amorphous Ta2O5 with 4.7 OH groups/nm², C atom (bonded to 2 O and C) of intact adsorbed acetic acid, surface concentration Γ = 0.79 nm⁻² | PBEsol ΔSCF on r2SCAN+rVV10 geometries (remark: its lab check passed, but had no case like this; one small patch, and a learned potential made the glass; the surface is metastable, as it has a lower form; at best metastable, as a reacted form is lower; less sure, as electrons probably drifted into a level that the hole pulls down) | C 1s BE (vs. E_vac of the adsorbate-free surface, one-point calibration to experiment) 293.98 eV
oxygen-vacancy–fluorine complex near the interface of an amorphous Al2O3 film on amorphous SiO2, z = 0.5 Å into amorphous Al2O3, with z = 0 at interface 2 | r²SCAN (remark: one site in one model; not checked against measurements) | energy to release F to an interstitial site 5.1 Å into amorphous Al2O3, Fermi level at the CBM of amorphous Al2O3 -0.55 eV
clean NiSi(010) (Pnma setting, b the shortest axis), surface Ni atom (bonded to 5 Si, and to Ti of the adsorbate; 0.1 Å below the adsorbate-free surface's top heavy atom) beside reacted TiBr4 (split into Br3Ti (on Ni and Si) and Br (on Si)), surface concentration Γ = 0.89 nm⁻² | RPBE ΔSCF on r2SCAN+rVV10 geometries (remark: its lab check passed, but had no case like this; the thin slab distorts; the surface is metastable, as it has a lower form; its calibration, in a metal, may not carry over; other products may be lower) | Ni 2p3/2 core-level binding energy (CLBE, Fermi-level reference, aligned to one measured peak) 853.39 eV
amorphous ternary oxide containing indium and gallium in a mole ratio of 1 to 2, In atom (bonded to 5 O at 2.06 to 2.21 Å), pristine, quenched model 3 | r²SCAN (remark: such values missed their lab check, which had only other elements; a learned potential made the glass) | C_Q(¹¹⁵In) -118 MHz | asymmetry parameter of the nuclear quadrupole interaction 0.48
rutile germanium dioxide (space group P4_2/mnm, No. 136), Ge-site Mo (MoGe), charge 0, spin 1, about D2h symmetry, nucleus: O with 2 Ge at 1.87 Å and 1 Mo at 1.97 Å, 1.97 Å from the atom with the most spin, mean of 2 alike | HSE06 | Fermi contact hyperfine coupling a_iso of ¹⁷O 4.84 MHz | A_dip(¹⁷O) (A∥ = A_iso + 2A_dip) 1.57 MHz | ¹⁷O nuclear quadrupole coupling e²Qq/h 5.02 MHz | nuclear quadrupole coupling asymmetry η 0.44 | atomic spin population (Voronoi partitioning) 0.019 electrons | integrated s spin density inside the atomic PAW sphere -0.001 electrons
the aqueous cleavage of the Si-N bond of Si(NH2)2(OH)-N(SiH3)2 (a cluster model of silicon nitride) by water (helped by NH3), 3 further explicit waters, etchant at 1 mol/L, associative path | PBE0-D3(BJ)/SMD//B3LYP-D4 (remark: this method missed its lab check; the change with temperature is unreliable; probably overstates the barrier, as another protonated group would leave first; ωB97M-V's Si-N barriers are far below those from measured etch rates) | lg(k/s⁻¹) per bond from Eyring theory at 80 °C and c(etchant) = 1 mol/L 0.4
amorphous In-Ga-Zn oxide (In:Ga:Zn = 1:3:2), Ga atom (bonded to 5 O; to 4 O without the defect; 3.92 Å from the defect) at an O vacancy with one H 2.1 Å away (charge -1; as H on metal; the missing O was bonded to 1 In, 1 Ga and 1 Zn; the metals nearest to the vacant site are Zn at 1.5 Å, Ga at 1.6 Å, In at 2.4 Å, Ga at 3.1 Å and Zn at 3.3 Å) | LAK on r2SCAN geometries (remark: such values missed their lab check; a learned potential made the glass; the structure isn't a minimum in HSE06; metals trap two of the electrons, and in HSE06 such forms are almost never as stable as charge +1; the sign means little, as η is near 1) | ⁷¹Ga quadrupolar coupling constant C_Q 9.0 MHz
clean Al(100) surface after uptake of 9.4 N atoms/nm², surface area of 1.27 nm² per cell | RPBE//r2SCAN+rVV10 (remark: a rebuilt layer, which a real surface needn't reach; r2SCAN+rVV10 missed its lab check on level shifts) | Φ 3.59 eV | ΔΦ relative to the unmodified surface -0.65 eV
ordered Hf0.5Zr0.5O2 (space group Pc, No. 7), Zr-site Y neighboring Zr-site Y (YZr–YZr), ordered phase of the alloy, minimum-energy defect configuration at each q | HSE06 (remark: not checked against measurements) | formation energy relative to the unstrained crystal at -1.5% hydrostatic volume strain, defect charge 0 345 meV | formation energy relative to the unstrained crystal at +1.5% hydrostatic volume strain, defect charge 0 -331 meV | formation enthalpy change of the defect in charge state 0 with -2% equibiaxial strain in the (001) plane 543 meV | formation enthalpy change of the defect in charge state 0 with +2% equibiaxial strain in the (001) plane -489 meV | formation energy change ΔE_form of the defect in charge state 0 (uniaxial stress ∥ [100], -1% strain) -2 meV | formation energy change ΔE_form of the defect in charge state 0 (uniaxial stress ∥ [100], +1% strain) 0 meV
Zn-doped tetragonal (P42/nmc) Hf0.5Zr0.5O2 with Zn on 3.12% of cation sites and compensating vacancies on 1.56% of O sites, in-plane cell vectors of the polar phase's (111) plane scaled by 0% biaxial strain, own orientation of lowest energy, one special quasi-random Zr16Hf15ZnO63 cell | HSE06 on r2SCAN+rVV10 geometries (remark: the same calculation in r2SCAN+rVV10 missed its lab check) | energy relative to the polar orthorhombic Pca2_1 film 34.9 meV per formula unit
gas-phase formation of Ga(OH)3 and HF from Ga(OH)2F and H2O by protonolysis | ωB97X-D3(BJ) | length of the newly formed Ga–O bond in the first product 1.78 Å | Mayer bond order of the new Ga-O bond in the first product 1.16 | Hirshfeld atomic charge of gallium in product 1 0.69 e | newly formed H–F bond distance in product 2 0.93 Å | H–F Mayer bond order in the second product (new bond) 0.97
AlHF(ads) on RuAl(110) with Al/Ru termination | r2SCAN+rVV10//rev-vdW-DF2 (remark: the same calculation in rev-vdW-DF2 missed its lab check; the slab's lower magnetic state isn't used) | formation energy relative to Al(s) and HF(g) -3.80 eV
hydroxylated wurtzite ZnO(0001), with 5.6 bridging OH per nm², reaction O-H* + Zn(acac)2 → O-Zn(acac)* + Hacac (first ligand exchange), 1.08 nm² cell | rev-vdW-DF2//r2SCAN+rVV10 (remark: not checked against measurements; the polar slab has an unscreened field) | energy of the separated products relative to the separated reactants -0.11 eV | pre-desorption reaction energy, from separated reactants to adsorbed products -0.75 eV | energy required to desorb the gaseous product 0.63 eV
antipolar orthorhombic (Pbca) HfO2 with Y on 6.25% of the cation sites and compensating vacancies on 1.56% of the O sites, clamped to the polar phase's (111) plane at +3% biaxial strain, in its own lowest orientation, one quasi-random Hf30Y2O63 cell | r2SCAN+rVV10 (remark: not checked against measurements) | minimum pseudocubic lattice parameter 5.112 Å | bpc (apc ≤ bpc ≤ cpc) 5.127 Å | pseudocubic long-axis length 5.284 Å
the reaction Rh(MeCp)(chd)* → Rh(MeCp)* + chd* on Rh(111) precovered with 7.6 CO per nm², 1.57 nm² cell, chd: 1,3-cyclohexadiene | r2SCAN+rVV10//rev-vdW-DF2 (remark: the same calculation in rev-vdW-DF2 missed its lab check on clean surfaces' barriers; the barrier may be too high, as the path starts above the reactants' lowest state; the slab's lower magnetic state isn't used) | activation energy from the adsorbed reactant 1.26 eV
HfCp2(NH) adsorbed on Hf/N-terminated HfN(100) | rev-vdW-DF2 (remark: an adsorbate's ring lies on the surface, and has nearly left its metal) | shortest adsorbate-to-substrate Hf–N bond distance 2.22 Å | shortest Hf(adsorbate)–Hf(surface) bond length 3.03 Å | shortest adsorbate-to-substrate C–Hf bond distance 2.38 Å | shortest adsorbate-to-substrate N–Hf bond distance 2.12 Å | length of the longest Hf-C bond within the adsorbed species 2.53 Å | adsorbate Hf–H bond length 2.06 Å
zinc-blende GaAs (space group F-43m), Zr on Ga's site, charge 0, spin 1/2, about D2 symmetry, nucleus: Ga with 4 As at 2.44 to 2.46 Å, 4.06 Å from the atom with the most spin, mean of 4 alike | DD-PBE0 on HSE06 geometries | atomic spin population (Voronoi partitioning) 0.016 electrons
unmodified AlN (10-10) surface, ordered monolayer of the phosphonic acid C2H7O3P (R-PO(OH)2 → RPO3H* + H*, R = ethyl, H* on a surface anion), coverage 2.59 molecules nm⁻², 2 per surface cell | r2SCAN+rVV10 on rev-vdW-DF2 geometries (remark: this kind of calculation missed its lab check; such changes were mostly too negative; protons moved, so the layer isn't quite the equation's product) | ΔΦ (vacuum level shift, no band bending) 0.69 eV
uncovered TiN(100) surface, reaction MgCp2 → Mg(C5H5)* + C5H5* (dissociative adsorption), A = 1.16 nm² per surface cell | r2SCAN+rVV10 (remark: a structure isn't fully relaxed) | difference in zero-point energy between the product and the separated reactants (product minus reactants) -0.04 eV
amorphous phase of In-Ga-Zn-O with 1:3:6 cation stoichiometry, Zn atom (bonded to 4 O at 1.92 to 2.05 Å) (the higher in coupling of 2 such), pristine, quenched model 7 | HSE06 on r2SCAN geometries (remark: such values missed their lab check; a learned potential made the glass) | ⁶⁷Zn quadrupolar coupling constant C_Q 27.7 MHz
amorphous ternary oxide containing gallium and zinc in a mole ratio of 1 to 2, O atom (bonded to 2 Ga and 1 Zn; 3.75 Å from the defect) at interstitial H (charge +1; as a hydroxyl; nearest metals Ga at 2.5 Å, Zn at 2.5 Å, Zn at 2.8 Å, Ga at 3.0 Å and Zn at 3.3 Å) | r²SCAN (remark: not checked against measurements; a learned potential made the glass; includes a lasting rearrangement of the glass; without the cell's charged background, about 0.2 eV higher per unit of positive charge; with the core hole its sign may differ) | initial-state chemical shift of the O 1s binding energy from its mean in the defect-free film 0.19 eV | O 1s binding energy shift in the initial-state approximation, relative to the same atom without the defect 0.18 eV
amorphous In-Ga-Zn oxide (In:Ga:Zn = 5:1:3), Zn atom (neighbours O at 1.98, 2.02 and 2.04 Å; H at 1.70 Å; nearest metal Zn at 2.92 Å; 1.7 Å from the defect) at an O vacancy holding one H (charge +1; as H on metal; the missing O was bonded to 2 In and 2 Zn; nearest metals In at 1.9 Å, Zn at 2.0 Å, Zn at 2.4 Å, In at 2.6 Å and Ga at 3.5 Å) | r²SCAN (remark: not checked against measurements; a learned potential made the glass; without the cell's charged background, about 0.2 eV higher per unit of positive charge; with the core hole its sign may differ) | initial-state chemical shift of the Zn 1s binding energy from its mean in the defect-free film 1.00 eV | Zn 1s binding energy shift in the initial-state approximation, relative to the same atom without the defect 0.66 eV
α-cristobalite SiO2(101) with 4.9 single silanols per nm², band of the Hf-O stretch of OH bonded to Hf (mixed with the motion of the slab's own bonds; the highest in wavenumber of 3 such; one mode per cell) at the reacting site before the step Hf-O-H* + TiCl4 → Hf-O-TiCl3* + HCl (earlier: HfCl4 binds at O-H and loses Cl as HCl, then H2O replaces the grafted group's Cl with OH, releasing HCl (three times)), 1.6 nm² cell | r2SCAN+rVV10 | bond length averaged over the stretching bonds 1.916 Å | axial component of the bond's Cartesian interatomic force constant 25.1 eV/Å²
amorphous ternary oxide containing indium and gallium in a mole ratio of 3 to 1, O atom (bonded to 3 In; 3.12 Å from the defect) at an O vacancy (charge 0; the missing O was bonded to 3 In and 1 Ga; nearest metals In at 1.7 Å, In at 2.0 Å, Ga at 2.4 Å, In at 2.7 Å and In at 3.6 Å) | r²SCAN (remark: such values missed their lab check; a learned potential made the glass) | ¹⁷O NMR quadrupolar coupling parameter C_Q 5.06 MHz | asymmetry parameter of the nuclear quadrupole interaction 0.41
ordered ZnSe0.25S0.75 (space group P-43m, No. 215), S-site Si (SiS), ordered compound, μi set to the pure elements | rev-vdW-DF2 with HSE06 band edges (remark: not checked against measurements) | formation energy with the Fermi level at midgap 4.26 eV | preferred defect charge q with the electron chemical potential at mid-gap 0.00 e
single Pb atom adsorbed on Si(111) with a monolayer of H (one atop each top-layer Si atom) | transition-state theory on r2SCAN+rVV10 (remark: this method missed its lab check on barriers; the search for paths was incomplete; it has partly or wholly broken a bond of the surface; assumes that the spin changes freely along the path) | site-to-site jump frequency per path along the easiest direction at 25 °C 130 s⁻¹ | site-to-site jump frequency per path along the easiest direction at 100 °C 17000 s⁻¹ | site-to-site jump frequency per path along the easiest direction at 250 °C 4.3e+06 s⁻¹ | site-to-site jump frequency per path along the easiest direction at 400 °C 9.4e+07 s⁻¹
N on O's site near the interface of SiO2 on the polar faces of GaN, 6.0 Å into the amorphous SiO2 from interface 2, the N face, (000-1), of GaN against SiO2, at a site bonded to 2 Si | r²SCAN (remark: one site in one model; a metastable level in HSE06; includes a wider rearrangement of the stack; not converged with the cell's size; the same calculation in HSE06 missed its lab check) | (+2/+1) charge transition level above the VBM of GaN 1.26 eV
zinc-blende indium phosphide (space group F-43m, No. 216), O in an interstitial position (O_i), charge 0, C1 but nearly Cs symmetry, local vibrational mode: the highest of 5 found about its light atoms, mainly a stretch of P-O | HSE06 at r2SCAN's lattice (remark: the defect has a further local mode, which wasn't calculated) | harmonic frequency calculated in the 64-atom host supercell with one k-point 989 cm⁻¹
elementary step SiH2I2* → SiH2I* + I* on the Si termination of NiSi2(111) at 15.6 nm⁻² Ni precoverage, in-plane cell area 1.15 nm² | harmonic transition-state theory on optB88-vdW//rev-vdW-DF2 (remark: the same calculation in rev-vdW-DF2 missed its lab check on clean surfaces' barriers; an adsorbed state may be short-lived; it may split as it lands) | log10 k_fwd (s⁻¹) at 200 °C 11.8 | log10 k_fwd (s⁻¹) at 300 °C 11.9 | log10 k_fwd (s⁻¹) at 400 °C 12.0
hexagonal La2O3 (space group P-3m1), Co on La's site, net spin 4 μB at charge 0 and 3 μB at charge -1 | DD-r2SCAN (remark: the host also self-traps holes; such barriers missed their lab check, and real ones can be far lower) | Marcus barrier for hole capture in charge state -1 0.28 eV
solid Fe(C7H8BO2)(C5H5) (C7H8BO2 has SMILES c1cc[c-](B2OCCO2)c1), molecular crystal, space group P212121, 4 formula units per primitive cell | PBE0-D4//rev-vdW-DF2 (remark: the same calculation in rev-vdW-DF2 missed its lab check on differences between like compounds) | ΔE_sub (static, no vibrations) 101.1 kJ mol⁻¹ | enthalpy change on sublimation at 298 K 95.0 kJ mol⁻¹ | D4 term of the sublimation energy excluding zero-point and thermal effects 103.0 kJ mol⁻¹
Ge (Fd-3m) with Ti on 1.56% of the Ge sites (6.8×10²⁰ cm⁻³), periodic array of neutral dopants, at the undoped r2SCAN lattice, no spin-orbit coupling, conduction band edge taken at L | LAK on r2SCAN geometries (remark: not checked against measurements; other states lie between the host-like edges) | computed Eg between filled and empty bands (doped supercell, sampled k-points) 0.738 eV